First-principles data

formula	system	functional	remark	result
a 3-layer stack of WS2 in AbA CaC AbA stacking	sites lettered from the bottom, anions in capitals, in an applied vertical field D/ε0, positive upward, atoms held fixed, steps are vacuum above minus below, without the applied field's own drop	r²SCAN+rVV10	not checked against measurements	electrostatic potential step at -2 V/nm -3059.1 mV; electrostatic potential step at -1 V/nm -1529.4 mV; electrostatic potential step at -0.4 V/nm -611.8 mV; electrostatic potential step at 0 V/nm 0.0 mV; electrostatic potential step at 0.4 V/nm 611.8 mV; electrostatic potential step at 1 V/nm 1529.4 mV
a 4-layer stack of BN in Ab Bc Ab Bc stacking	sites lettered from the bottom, anions in capitals, in an applied vertical field D/ε0, positive upward, atoms held fixed, steps are vacuum above minus below, without the applied field's own drop	HSE06 on r²SCAN+rVV10 geometries	not checked against measurements	electrostatic potential step at -2 V/nm -1501.6 mV; electrostatic potential step at 0 V/nm 109.6 mV; electrostatic potential step at 2 V/nm 1722.0 mV